Calculated properties

HSE06 gives TlYSe$_4$ [P4/nbm] a theoretical bandgap of 1.08 eV.

HSE06 gives Dy$_2$(SeO$_4$)$_3$ [Pbcn] a ΔE$_f$ of -1.67 eV atom⁻¹.

r2SCAN predicts that Sr$_3$Nb$_2$O$_7$ [P4$_2$/mnm] has a calculated density of 5.55 g/cm³, a formation energy with respect to competing phases of 12 meV atom⁻¹, an atomization energy per atom of 6.25 eV atom⁻¹ and a total density of states (TDOS) at E$_F$ of 0.21 per eV per atom.

r2SCAN predicts that ReRu [P$\bar{6}$m2] has a volume of 14.1 Å3/atom.

r²SCAN+rVV10 predicts that Y2TeS2 [Immm] has a magnetization M of 0.00 μ_B/atom.

r²SCAN+rVV10 predicts that Mg$_4$Hg$_3$Ga [P4/mmm] has a shear elastic modulus of 16 GPa and an elastic modulus of 43 GPa.

Eliashberg theory (on r²SCAN's linear response, with PBEsol's spin-orbit correction) predicts that YHf2N3 [P-3m1] has an intrinsic coherence length ξ$_0$ (r²SCAN, SOC-corrected where applicable) of 172 nm, a λ⟨ω²⟩ (r2SCAN, with any SOC correction) of 978 meV² and a logarithmic average phonon frequency ω$_{log}$ of 29.0 meV.

optB86b-vdW predicts that Tb [R-3m] has a ΔE$_f$ of -0.02 eV atom⁻¹.

r2SCAN predicts that BaZr$_4$(AsO$_4$)$_6$ [R$\bar{3}$] has a volume of 16.3 Å3/atom.

r2SCAN gives cubic TiO a root-mean-square Fermi speed ⟨v_F²⟩^(1/2) of 4.77 10⁵ m/s, an ω$_p$,a of 5.64 eV, an ω$_p$,b of 5.64 eV and a plasma frequency along the c axis of 5.64 eV.

G0W0 from r²SCAN predicts that Nb$_2$CAs MAX phase [P6$_3$/mmc] has a G0W0 band narrowing at the Fermi level (r2SCAN starting point) of 0.00 %, a G0W0 occupied bandwidth (r2SCAN starting point) of 7.40 eV and a quasiparticle renormalization factor Z at E$_F$ from G₀W₀ on top of r²SCAN of 0.733.

r2SCAN predicts that the (10$\bar{2}$) face of CsSb$_2$S$_4$ [P$\bar{1}$] has a surface formation energy of 0.21 J/m^2.

r²SCAN+rVV10 gives VS3 [P21/m] a volume of 17.8 Å3/atom.

AMSET without the carriers' screening of phonons (r²SCAN's bands fitted to HSE06's, with spin-orbit coupling) gives BiS$_2$ [C2/m] a μ$_p$ at 600 K from AMSET of 18 cm² V⁻¹ s⁻¹, a p-type PF_max (AMSET, 600 K) of 17.3 μW/(cm K²), a S (AMSET, p = 10¹⁹ cm⁻³, T = 600 K) of 422 uV/K, a peak p-type ZT at 600 K with an assumed lattice thermal conductivity of 0.70, an AMSET hole mobility along the second-best axis at 600 K of 25 cm² V⁻¹ s⁻¹ and a 1/τ$_{POP}$ (holes, pure crystal, 600 K) of 190.3 per ps.

r2SCAN predicts that BeAl2SiN4 [I-42m] has a K$_0$ of 219 GPa.

HSE06+D3 gives BiGaO$_3$ [Pcca] a theoretical smallest direct band-gap energy E$_g$,dir of 3.18 eV, a calculated density of 8.03 g/cm³ and a formation energy with respect to competing phases of 13 meV atom⁻¹.